Calculated properties

Compound & Functional & Ground-state spin multiplicity \\
\hline
gaseous WClI4 & ωB97M-V//ωB97X-D3(BJ) & 2 \\